Calculated properties

tetragonal ZrSnTe [No. 129], (001) face by r²SCAN+rVV10 -> work function Φ 4.74 eV
hexagonal TiAs [No. 194], (10-12) face by r²SCAN -> work function Φ 3.59 eV